According to r²SCAN, Ga3AlMg2Ge2N8 [Cm] has a median energy of the optical transitions of 7.876 eV and an energy of mixing from MgGa2GeN4 and MgAl2GeN4 in the Amm2 structure of 1.101 meV/atom.
At the HISS level, the (11-20) surface of Ti4AlGeN2 [P-6m2] (6.0 Å film) shows a work function of 3.45 eV.
According to PBEsol, a neutral In vacancy defect (VIn) in InTi4SbN2 [P-6m2] (32-atom cell) has a density of states within about 0.4 eV of the Fermi level of 0.628 states/eV per atom.
At the PBEsol level, the (110) surface plane of Zn2OSe [I-42d] (7.2 Å film) shows a surface energy of 0.55 J/m².
According to HSE06, the (11-20) surface of InTeS2 [R-3m] (13.2 Å film) has a density of states within about 0.2 eV of the Fermi level of 0.198 states/eV per atom.
According to HSE06+D3, an ultrathin sheet of GaInSeTe [P63mc] (1 layer) (remark: doubtful) has an ionization potential of 6.30 eV.
At the MACE-MPA-0 (machine-learned potential) level, the (001) surface plane of β-plumbic oxide (8.5 Å film) shows a surface energy of 1.22 J/m².
At the PBEsol level, a neutral Si antisite on the Pd site (SiPd) in Pd2Ca2Si [Fdd2] (30-atom cell) shows a density of states within about 0.4 eV of the Fermi level of 0.404 states/eV per atom.